Q: What does DFT (r2SCAN) give for monoclinic rubidium titanium oxide Rb₂Ti₄O₉ (space group C2/m)?
A: The average volume per atom is 14 Å³/atom.

Task: estimate the r2SCAN+rVV10 result for orthorhombic francium manganese sulfide Fr₂Mn₃S₄ (space group Ibam).
Answer: average volume per atom 27 Å³/atom

Q: What does r2SCAN+rVV10 give for monoclinic thallium silver yttrium chloride TlAgYCl₅ (space group C2/c)?
A: The average volume per atom is 28 Å³/atom.

Q: What does DFT (r2SCAN) give for cubic rubidium iridium hydride Rb₃IrH₆ (space group Fm3̄m)?
A: The average volume per atom is 16 Å³/atom.

Task: estimate the DFT (r2SCAN) result for orthorhombic YGaAl intermetallic (space group Pnma).
Answer: average volume per atom 20 Å³/atom

Q: What does DFT (r2SCAN) give for monoclinic sodium erbium plutonium sulfide Na₃Er₂PuS₆ (space group C2/m)?
A: The average volume per atom is 23 Å³/atom.

Task: estimate the DFT (r2SCAN) result for hexagonal Pd₅Pt intermetallic (space group P6̄m2).
Answer: average volume per atom 15 Å³/atom

Task: estimate the DFT (r2SCAN) result for trigonal Am₆MnS₁₄Si₂ (space group P3).
Answer: average volume per atom 22 Å³/atom

Task: estimate the DFT (r2SCAN) result for tetragonal zirconium palladium bismuth antimonide Zr₃Pd₄Bi₂Sb₂ (space group I4̄2m).
Answer: average volume per atom 24 Å³/atom

Task: estimate the DFT (r2SCAN) result for tetragonal ScHfRuGa intermetallic (space group P4mm).
Answer: average volume per atom 18 Å³/atom

Task: estimate the DFT (r2SCAN) result for tetragonal V₅W₄Al intermetallic (space group P4/mmm).
Answer: average volume per atom 14 Å³/atom

Task: estimate the DFT (r2SCAN) result for hexagonal BaMg₆Zn₄ intermetallic (space group P6̄m2).
Answer: average volume per atom 22 Å³/atom

Task: estimate the DFT (r2SCAN) result for orthorhombic hafnium zinc carbide Hf₄ZnC₂ (space group Cmcm).
Answer: average volume per atom 16 Å³/atom

Task: estimate the r2SCAN+U result for monoclinic silver nickel platinum oxide Ag₃Ni₃PtO₈ (space group C2/m).
Answer: average volume per atom 13 Å³/atom

Q: What does DFT (r2SCAN) give for tetragonal Sr₂CaAu₄Ga₃ intermetallic (space group P4̄m2)?
A: The average volume per atom is 23 Å³/atom.

Task: estimate the r2SCAN+rVV10 result for monoclinic At₂Cl₅Cs₂ (space group C2/m).
Answer: average volume per atom 36 Å³/atom